At the PET-OMAD-S (machine-learned potential) level, TeSe (P4/mmm) shows an energy of mixing from Te and Se in the Cmmm structure of -14.13 meV/atom.